Computed values

β-Si3N4, iridium interstitial (Ir_{i}), overall spin moment 1 μB when the defect charge is -2, 0 μB when it is -3, metastable arrangement when it is -3 by HISS (remark: one charge is never the lowest (negative U); this method missed its lab check) -> transition level above valence band (-2/-3) 5.13 eV, transition level below conduction band (-2/-3) 1.49 eV
alpha-SnO, chlorine interstitial (Cl_{i}) by HSE06 + a hydrogenic model with r²SCAN's band mass (remark: an unsure finite-size correction; a lower state may be missing; this method missed its lab check) -> transition level above valence band (+1/0) 0.33 eV, transition level below conduction band (+1/0) 0.01 eV
2H-MoS2 [P63/mmc], interstitial Mg by r²SCAN+rVV10 with HSE06 band edges (remark: a lower state may be missing; may be too deep; a charge may not be stable; only probably shallow) -> transition level above valence band (+1/0) 1.39 eV, transition level below conduction band (+1/0) 0.09 eV
Te-I, substitutional boron (B_{Te}) by r²SCAN+rVV10 with HSE06 band edges (remark: an unsure finite-size correction; spin-orbit coupling matters here, and is left out; a charge may not be stable; this method missed its lab check) -> transition level above valence band (-1/-3) 0.41 eV, transition level below conduction band (-1/-3) 0.20 eV
Cu2O [Pn-3m], interstitial Na by HSE06 (remark: a lower state may be missing; spin-orbit coupling matters here, and is left out; the carriers may be the host's own; this method missed its lab check) -> transition level above valence band (+1/0) 1.72 eV, transition level below conduction band (+1/0) 0.32 eV
theta-Al2O3, pair made of a silicon substitutional on aluminum and the oxygen vacancy (Si_{Al}–V_{O}), ground-state configuration in each charge state by r2SCAN (remark: not checked against measurements) -> transition level above valence band (+1/0) 4.60 eV, pressure coefficient of the transition level's height above the valence band (+1/0) 4 meV/GPa, pressure coefficient of the transition level's depth below the conduction band (+1/0) 41 meV/GPa
In on Sn's site in free-standing monolayer 1T-SnSe2 by r²SCAN+rVV10 (remark: such values missed their lab check) -> transition level above valence band (+2/+1) -0.55 eV, transition level below conduction band (+2/+1) 1.65 eV, transition level relative to the vacuum level (+2/+1) -6.89 eV, transition level above valence band (+1/-1) 0.29 eV, transition level below conduction band (+1/-1) 0.82 eV, transition level relative to the vacuum level (+1/-1) -6.05 eV
extra molybdenum atom in H-free silicon oxycarbide glass containing 9% C, mean of per-cell minimum-energy sites by r²SCAN+rVV10 on r²SCAN geometries (remark: not checked against measurements; the glass is a bond-switching model; inside a band) -> transition level above valence band (+3/+2) -0.06 eV
m-HfO2, oxygen self-interstitial (O_{i}), total magnetic moment 1 μB for q = +1 and 0 μB for q = 0 by r2SCAN (remark: this method missed its lab check) -> transition level above valence band (+1/0) 0.31 eV, transition level below conduction band (+1/0) 4.28 eV
Cr_Zr point defect in suspended monolayer 1T-ZrS2 by r²SCAN+rVV10 (remark: such values missed their lab check) -> transition level above valence band (+2/+1) -0.33 eV, transition level below conduction band (+2/+1) 1.87 eV, transition level relative to the vacuum level (+2/+1) -7.13 eV, transition level above valence band (+1/-1) 0.09 eV, transition level below conduction band (+1/-1) 1.45 eV, transition level relative to the vacuum level (+1/-1) -6.71 eV
F on Se's site beside a vacancy of Se across the layer in free-standing monolayer 2H-WSe2 by r²SCAN+rVV10 with spin–orbit coupling (remark: such values missed their lab check) -> transition level above valence band (+1/0) 0.36 eV, transition level below conduction band (+1/0) 1.05 eV, transition level relative to the vacuum level (+1/0) -4.73 eV, transition level above valence band (0/-1) 1.27 eV, transition level below conduction band (0/-1) 0.14 eV, transition level relative to the vacuum level (0/-1) -3.82 eV
Ge-I, pair made of substitutional arsenic and substitutional phosphorus (As_{Ge}–P_{Ge}), ground-state configuration in each charge state by DD-r²SCAN (remark: the pair may not be bound) -> transition level above valence band (+1/0) 0.32 eV, pressure coefficient of the transition level's height above the valence band (+1/0) -5 meV/GPa, pressure coefficient of the transition level's depth below the conduction band (+1/0) 54 meV/GPa
Cr_Mo–V_Se complex in free-standing monolayer 2H-MoSe2 by HSE06 (remark: such values missed their lab check) -> transition level above valence band (+1/0) 0.11 eV, transition level below conduction band (+1/0) 1.86 eV, transition level relative to the vacuum level (+1/0) -5.61 eV, transition level above valence band (0/-1) 1.03 eV, transition level below conduction band (0/-1) 0.95 eV, transition level relative to the vacuum level (0/-1) -4.70 eV
Te_Se point defect in suspended monolayer GaSe by r²SCAN+rVV10 (remark: the carrier is lower when delocalised; such values missed their lab check) -> transition level above valence band (0/-1) 3.01 eV, transition level below conduction band (0/-1) -0.42 eV, transition level relative to the vacuum level (0/-1) -3.07 eV
MgO [No. 225], aluminum interstitial (Al_{i}) by r²SCAN with HSE06 band edges + a hydrogenic model with r²SCAN's band mass (remark: a lower state may be missing; the host's gap may be too narrow) -> transition level above valence band (+1/0) 6.49 eV, transition level below conduction band (+1/0) 0.05 eV
S-substitutional W in freestanding ML 2H-WS2 by dielectric-dependent range-separated hybrid r²SCAN (remark: such values missed their lab check) -> transition level above valence band (+1/0) 1.15 eV, transition level below conduction band (+1/0) 1.78 eV, transition level relative to the vacuum level (+1/0) -5.28 eV, transition level above valence band (0/-1) 2.25 eV, transition level below conduction band (0/-1) 0.68 eV, transition level relative to the vacuum level (0/-1) -4.18 eV
2H-MoTe2, silicon substitutional on molybdenum (Si_{Mo}) by r²SCAN+rVV10 with HSE06 band edges -> transition level above valence band (0/-1) 0.67 eV, transition level below conduction band (0/-1) 0.52 eV
interstitially incorporated La in amorphous AlN, mean of per-cell minimum-energy sites by DD-PBE0 on r²SCAN geometries (remark: not checked against measurements; a learned potential made the glass) -> transition level above valence band (+3/+1) 1.99 eV
c-Si, substitutional gold (Au_{Si}), ground-state configuration in each charge state by r2SCAN (remark: the spin is unsure) -> transition level above valence band (+1/0) 0.17 eV, pressure coefficient of the transition level's height above the valence band (+1/0) -1 meV/GPa, pressure coefficient of the transition level's depth below the conduction band (+1/0) -17 meV/GPa; vs measured: Si (Fd-3m): defect level above the valence band 0.35 eV (for Au, donor)
4H-SiC [No. 186], bromine substitutional on carbon (Br_{C}), site 2b, first coordination shell 4 × Si, average site–Si distance 1.88 Å by DD-RSH-CAM -> transition level above valence band (+3/+2) 1.90 eV, transition level below conduction band (+3/+2) 1.44 eV, transition level above valence band (0/-1) 2.90 eV, transition level below conduction band (0/-1) 0.44 eV
cubic SrTiO3 [Pm-3m], Co on Ti's site by G₀W₀@r²SCAN + r²SCAN relaxation energies (remark: less sure for a partly filled d or f shell; the host's gap is unsure; not converged with the cell's size; not checked against measurements) -> transition level above valence band (0/-1) 0.94 eV
ceria (CeO2) [Fm-3m], Y on Ce's site by DD-RSH-CAM (remark: r2SCAN misplaces the host's 4f levels; this method missed its lab check) -> transition level above valence band (+3/+2) 0.86 eV, transition level below conduction band (+3/+2) 4.27 eV, transition level above valence band (+2/+1) 1.52 eV, transition level below conduction band (+2/+1) 3.62 eV, transition level above valence band (+1/-1) 1.57 eV, transition level below conduction band (+1/-1) 3.57 eV
ZrHfO4 [No. 2], carbon substitutional on oxygen (C_{O}), ordered alloy, Wyckoff 2i, site environment 1 Hf + 2 Zr + 1 O, d_avg = 2.20 Å by HSE06 (remark: a charge may not be stable; the host's gap may be too narrow) -> transition level above valence band (0/-1) 3.27 eV, transition level below conduction band (0/-1) 2.18 eV, transition level above valence band (-1/-2) 3.41 eV, transition level below conduction band (-1/-2) 2.04 eV
α-quartz SiO2 [P3221], vacancy of O, in its lowest form at each charge by DD-r²SCAN (remark: not checked against measurements) -> transition level above valence band (+2/0) 4.20 eV, pressure coefficient of the transition level's height above the valence band (+2/0) -19 meV/GPa, pressure coefficient of the transition level's depth below the conduction band (+2/0) 148 meV/GPa